Task: estimate the PBE0-D3(BJ)//ωB97X-D3(BJ) result for the gas-phase ion-pair formation e⁻ + Ta(OEt)3 → Ta(OEt)2⁺ + OEt⁻ + e⁻ (remark: not checked against measurements; a ground state's spin is unsure).
Answer: thermochemical threshold energy at 0 K 9.56 eV